Computed values

r2SCAN+rVV10 gives tetragonal SnO(001) deposited on cubic Si(110), lattice match 3 an ideal work of separation of 0.927 J m-2, a shortest distance across the interface of 2.60 Å and an interfacial dipole shift of -0.842 eV.

r2SCAN+rVV10 gives tetragonal TiAl$_{3}$(112) deposited on c-BN(110) (remark: this method failed a lab check: work of separation) an ideal work of separation of 1.93 J m-2.

r2SCAN+rVV10 with HSE06 band edges gives the cubic RbF(100)/monoclinic Ba$_{2}$ZnO$_{3}$(001) interface a valence band offset of RbF with respect to Ba$_{2}$ZnO$_{3}$ of -4.19 eV and a conduction band offset of RbF with respect to Ba$_{2}$ZnO$_{3}$ of -0.921 eV.

r2SCAN+rVV10 gives fcc Ag(110) deposited on rhombohedral GaF$_{3}$(10$\bar{1}$4) (remark: this method failed a lab check: work of separation) an ideal work of separation of 0.444 J m-2.

r2SCAN+rVV10 with HSE06 band edges predicts that the V(110)/BaO(001) interface has a barrier height Φ$_{Bn}$ of -0.299 eV.

r2SCAN+rVV10 predicts that bcc K(111) deposited on cubic CdF$_{2}$(111) (remark: this method failed a lab check: work of separation) has an ideal work of separation of 0.951 J m-2.

r2SCAN+rVV10 gives trigonal Ti$_{3}$O(0001) deposited on cubic GaSb(110), lattice match 3 (remark: this method failed a lab check: work of separation) an ideal work of separation of 2.54 J m-2.

r2SCAN+rVV10 with HSE06 band edges gives a vertical ZrSeS/WSi$_{2}$N$_{4}$ heterostructure of monolayers a conduction band offset of ZrSeS with respect to WSi$_{2}$N$_{4}$ of -1.95 eV.

HSE06+SOC predicts that In0.25Ga0.75As0.6875Sb0.3125/Al0.5Ga0.5As0.375Sb0.625 on InP(001) has a conduction band offset of Al$_{0.5}$Ga$_{0.5}$As$_{0.375}$Sb$_{0.625}$ with respect to In$_{0.25}$Ga$_{0.75}$As$_{0.6875}$Sb$_{0.3125}$ of 0.775 eV, a valence band offset of In$_{0.25}$Ga$_{0.75}$As$_{0.6875}$Sb$_{0.3125}$ with respect to Al$_{0.5}$Ga$_{0.5}$As$_{0.375}$Sb$_{0.625}$ of 0.0182 eV, a theoretical band gap of In$_{0.25}$Ga$_{0.75}$As$_{0.6875}$Sb$_{0.3125}$ of 0.550 eV and a theoretical band gap of Al$_{0.5}$Ga$_{0.5}$As$_{0.375}$Sb$_{0.625}$ of 1.34 eV.

r2SCAN+rVV10 predicts that Fm-3m HfC(100) on Pm-3n W(100) has an ideal work of separation of 3.46 J m-2, a shortest distance across the interface of 2.18 Å and a work function of HfC minus that of W of -1.17 eV.

r2SCAN+rVV10 with HSE06 band edges predicts that a vertical MoO$_{3}$/BiOBr heterostructure of monolayers has a conduction band offset of MoO$_{3}$ with respect to BiOBr of -1.78 eV.

r2SCAN+rVV10 gives the Ni(001)/corundum-structured In$_{2}$O$_{3}$(01$\bar{1}$2) interface (remark: this method failed a lab check: a work of adhesion's change between two substrates) an ideal work of separation of 2.32 J m-2, a W$_{adh}$ (upper limit 2 × metal surface energy) of 2.32 J m-2 and an angle of contact of 102 degrees.